| compound | symmetry | method | remark | alloy formation enthalpy from the C2 parent compounds Ga₄Al₂AsSb₅ and In₄Al₂AsSb₅ [meV atom⁻¹] |
|---|---|---|---|---|
| InGa₃Al₂AsSb₅ | P1 | GGA-PBEsol | - | 7.598 |
| In2Ga2Al2AsSb5 | P1 | r2SCANh | doubtful: it includes the strain energy of another functional's geometry | 9.537 |